Simulation summary

1. Ni2DySi2 (space group I4/mmm): r2SCAN meta-GGA imaginary dielectric function ε<sub>2</sub> (interband only) at 0.5 eV 53, imaginary dielectric function ε<sub>2</sub> (interband only) at 0.75 eV 42, imaginary dielectric function ε<sub>2</sub> (interband only) at 1 eV 24, imaginary dielectric function ε<sub>2</sub> (interband only) at 1.25 eV 15, imaginary dielectric function ε<sub>2</sub> (interband only) at 1.5 eV 13, imaginary dielectric function ε<sub>2</sub> (interband only) at 2 eV 9.5
2. Ca2Ag3GaGe4 (space group P-4m2): r2SCAN meta-GGA imaginary dielectric function ε<sub>2</sub> (interband only) at 0.5 eV 40, imaginary dielectric function ε<sub>2</sub> (interband only) at 0.75 eV 27, imaginary dielectric function ε<sub>2</sub> (interband only) at 1 eV 20, imaginary dielectric function ε<sub>2</sub> (interband only) at 1.25 eV 16, imaginary dielectric function ε<sub>2</sub> (interband only) at 1.5 eV 15, imaginary dielectric function ε<sub>2</sub> (interband only) at 2 eV 18
3. triclinic B<sub>3</sub>C<sub>4</sub>Lu<sub>4</sub> (space group P-1): r2SCAN meta-GGA imaginary dielectric function ε<sub>2</sub> (interband only) at 0.5 eV 18, imaginary dielectric function ε<sub>2</sub> (interband only) at 0.75 eV 12, imaginary dielectric function ε<sub>2</sub> (interband only) at 1 eV 8.2, imaginary dielectric function ε<sub>2</sub> (interband only) at 1.25 eV 7.8, imaginary dielectric function ε<sub>2</sub> (interband only) at 1.5 eV 8.1, imaginary dielectric function ε<sub>2</sub> (interband only) at 2 eV 8.1
4. YRh3Si2 (space group Imma): r2SCAN meta-GGA imaginary dielectric function ε<sub>2</sub> (interband only) at 3 eV 10, imaginary dielectric function ε<sub>2</sub> (interband only) at 5 eV 7.9
5. Ba2MgIn3Al4 (space group P-4m2): r2SCAN meta-GGA imaginary dielectric function ε<sub>2</sub> (interband only) at 3 eV 17, imaginary dielectric function ε<sub>2</sub> (interband only) at 5 eV 4.1
6. orthorhombic SbSc<sub>2</sub>Se (space group Pmmn): r2SCAN meta-GGA imaginary dielectric function ε<sub>2</sub> (interband only) at 3 eV 8.3, imaginary dielectric function ε<sub>2</sub> (interband only) at 5 eV 8.8
7. tetragonal Ag<sub>2</sub>SnSr<sub>5</sub> (space group I4/mcm): r2SCAN meta-GGA imaginary dielectric function ε<sub>2</sub> (interband only) at 0.5 eV 69, imaginary dielectric function ε<sub>2</sub> (interband only) at 0.75 eV 35, imaginary dielectric function ε<sub>2</sub> (interband only) at 1 eV 18, imaginary dielectric function ε<sub>2</sub> (interband only) at 1.25 eV 12, imaginary dielectric function ε<sub>2</sub> (interband only) at 1.5 eV 16, imaginary dielectric function ε<sub>2</sub> (interband only) at 2 eV 11
8. tetragonal Si<sub>3</sub>Y (space group I4/mmm): r2SCAN meta-GGA imaginary dielectric function ε<sub>2</sub> (interband only) at 0.5 eV 89, imaginary dielectric function ε<sub>2</sub> (interband only) at 0.75 eV 68, imaginary dielectric function ε<sub>2</sub> (interband only) at 1 eV 65, imaginary dielectric function ε<sub>2</sub> (interband only) at 1.25 eV 37, imaginary dielectric function ε<sub>2</sub> (interband only) at 1.5 eV 33, imaginary dielectric function ε<sub>2</sub> (interband only) at 2 eV 32